Simulation summary

Q: What does MS-PBEl give for Mg2Ta3O8 [C2/m]?
A: The density of electronic states g(E) within roughly 0.4 eV on either side of the Fermi level is 0.241 states/eV per atom.